Computed values

- intermediate in the aqueous cleavage of the Si-Cl bond of SiH3-Cl by HF, 3 further explicit waters, etchant at 1 mol/L, associative path; at this point: adduct: B3LYP-D4/C-PCM Si–Cl distance to the leaving group 2.438 Å, Si–F bond distance (new bond) 1.780 Å, angle subtended at the central atom by the added group and the leaving group 180 deg
- gaseous SiCl: PBE0-D3(BJ) distance from the central Si to the ligand Cl atom 2.068 Å, intrinsic atomic orbital partial charge on the central silicon 0.26 e, net atomic charge of the central silicon atom by Bader partitioning 0.76 e
- the gas-phase abstraction SiHCl3 + SiCl3 → SiHCl2 + SiCl4: ωB97X-D3(BJ) newly formed Si–Cl bond distance in product 2 2.02 Å, MBO(Si–Cl) for the new bond in the second product 1.25, partial atomic charge of silicon in the second product (Hirshfeld method) 0.34 e
- transition state for the gas-phase silylation reaction MoOCl₄ + Si₂Cl₆ → MoO(SiCl₃)Cl₃ + SiCl₄, on the singlet potential energy surface: ωB97X-D3(BJ) r(Si–Cl) for the bond being formed 2.12 Å, Mayer bond order (MBO) of the Si–Cl bond being formed 0.92
- gaseous SiCl(NH2)2⁻, singlet, anion of: diamidochlorosilicon: ωB97X-D3(BJ) d(Si–Cl) 2.374 Å, Si(center)–N(ligand) distance 1.786 Å, Cl-Si-N bond angle 97 deg, angle between two Si–N bonds 97 deg
- gaseous SiCl3⁺, singlet, cation of: silicon trichloride: ωB97X-D3(BJ) Si(center)–Cl(ligand) distance 1.942 Å, angle between two Si–Cl bonds 120 deg
- gaseous SiCl3(NHtBu)⁺, doublet, cation of: (tert-butylamino)trichlorosilane: ωB97X-D3(BJ) Si(center)–Cl(ligand) distance 1.993 Å, d(Si–N) 1.823 Å, minimum bond angle θ(Cl–Si–Cl) 113 deg, largest Cl–Si–Cl bond angle 114 deg, smallest Cl–Si–N bond angle 103 deg, maximum Cl-Si-N angle 107 deg
- transition state of the gas-phase ligand exchange WO2Cl2 + SiH3N(CH3)2 → WO2(N(CH3)2)Cl + SiH3Cl, on the singlet potential energy surface: ωB97X-D3(BJ) r(Si–Cl) for the bond being formed 2.14 Å, Mayer bond order (MBO) of the Si–Cl bond being formed 0.89
- transition state for the gas-phase ligand-exchange reaction ScCl₃ + SiH₂I₂ → ScCl₂I + SiH₂ClI, on the singlet potential energy surface: ωB97X-D3(BJ) r(Si–Cl) for the bond being formed 2.37 Å, Mayer bond order (MBO) of the Si–Cl bond being formed 0.61
- transition state of the gas-phase oxidative addition IrCp(CO) + SiH2Cl2 → Ir(SiH2Cl)CpCl(CO), triplet pathway: ωB97X-D3(BJ) Si···Cl separation in the bond undergoing cleavage 2.77 Å, Si-Cl Mayer bond order (breaking bond) 0.27, r(Ir–Si) for the bond being formed 2.34 Å, Mayer bond order (MBO) of the Ir–Si bond being formed 0.85, r(Ir–Cl) for the bond being formed 2.70 Å, Mayer bond order (MBO) of the Ir–Cl bond being formed 0.48
- transition state for the gas-phase ligand-exchange reaction AlCl₃ + SiH₂I₂ → AlCl₂I + SiH₂ClI, on the singlet potential energy surface: ωB97X-D3(BJ) r(Si–Cl) for the bond being formed 2.35 Å, Mayer bond order (MBO) of the Si–Cl bond being formed 0.64
- the transition state of the gas-phase ligand exchange MoOCl3 + SiH2I2 → MoOCl2I + SiH2ClI, doublet path: ωB97X-D3(BJ) r(Si–Cl) for the bond being formed 2.30 Å, Mayer bond order (MBO) of the Si–Cl bond being formed 0.68